Computed values

Crystal, System, Functional, Remark, QTAIM charge of the Li atom with the defect in the +2 charge state [e], QTAIM charge of the Li atom with the defect in the +1 charge state [e], QTAIM charge of the Li atom with the defect in the -2 charge state [e]
cubic dysprosium sesquioxide, "Li substitutional on Dy (Li_Dy), 8a site, CN = 6 (O), d_avg = 2.28 Å", r2SCAN, this charge state isn't settled, 0.90, 0.90, 0.93